First-principles data

Crystal & Symmetry & Case & Method & Remark & Result & measured \\
\hline
CaWO4 & I41/a & Rh substituting for W, 25% Rh & rVV10 & - & calculated largest eigenvalue gap in the neighborhood of the Fermi level 1.127 eV; calculated HOMO-LUMO gap 0.257 eV & - \\
Ba2GeAs2 & P21/c & Se substituting for As (site 2 of 2), 1 in 16 & HSE06 & - & calculated largest eigenvalue gap in the neighborhood of the Fermi level 0.484 eV; calculated HOMO-LUMO gap 0.329 eV; total spin moment m$_{s}$ of the cell 1 μB; largest on-site spin moment 0.123 μB & - \\
α-cristobalite SiO$_{2}$ & - & substitutional vanadium impurity at the Si site, on 1 of 8 sublattice sites & r2SCAN & doubtful & calculated largest eigenvalue gap in the neighborhood of the Fermi level 2.801 eV & undoped SiO2 (phase not stated): band gap = 9.0 eV (indirect) \\
Ag2ZnSiTe4 & I-42m & - & HSE06 & - & calculated largest eigenvalue gap in the neighborhood of the Fermi level 0.988 eV; calculated HOMO-LUMO gap 0.988 eV & - \\
SnS2 & R-3m & Ag substituting for Sn (site 1 of 2), 1 in 12 & HSE06 & - & calculated largest eigenvalue gap in the neighborhood of the Fermi level 0.514 eV; calculated HOMO-LUMO gap 0.000 eV & SnS2 (P-3m1): band gap = 2.22 eV (single crystal, n-type, grown by chlorine vapor transport) \\
InCrGaF6 & C2 & neutral Ga interstitial, 27-atom cell & HSE06 & - & calculated largest eigenvalue gap in the neighborhood of the Fermi level 2.546 eV; calculated HOMO-LUMO gap 2.546 eV; total spin moment m$_{s}$ of the cell 11 μB; largest on-site spin moment 3.292 μB & - \\
wolframite-type InVO$_{4}$ & No. 13 & - & GW (G₀W₀@r²SCAN) & - & calculated largest eigenvalue gap in the neighborhood of the Fermi level 3.162 eV; calculated HOMO-LUMO gap 3.162 eV & - \\
orthorhombic Mg$_{3}$ZnSn$_{2}$O$_{8}$ & No. 44 & V$_{Mg}^{0}$ (6-fold site), 28-atom host supercell & HSE06 & doubtful & calculated largest eigenvalue gap in the neighborhood of the Fermi level 1.546 eV & - \\
orthorhombic MgZrTiO$_{5}$ & No. 36 & Sc$_{Ti}$, on 1 of 6 sublattice sites & evGW@r²SCAN & - & calculated largest eigenvalue gap in the neighborhood of the Fermi level 3.694 eV; calculated HOMO-LUMO gap 2.896 eV & - \\
zinc-blende HgSe & - & - & PBE0 & - & calculated largest eigenvalue gap in the neighborhood of the Fermi level 0.355 eV; calculated HOMO-LUMO gap 0.355 eV & band gap = 0.0 eV (zero-gap material) \\
tetragonal SrHfO$_{3}$ & - & Rh$_{Hf}$, on 1 of 6 sublattice sites & DD-r²SCANH & doubtful: the run may have ended in a false, metastable or unconverged electronic or spin state & calculated largest eigenvalue gap in the neighborhood of the Fermi level 1.590 eV; calculated HOMO-LUMO gap 0.000 eV; largest on-site spin moment 0.663 μB & undoped SrHfO3 (cubic perovskite, Pm-3m): band gap = 6.1 eV \\
BeCu2SiSe4 & I-42m & As substituting for Se, 1 in 16 & HSE06 & - & calculated largest eigenvalue gap in the neighborhood of the Fermi level 1.141 eV; calculated HOMO-LUMO gap 0.000 eV & - \\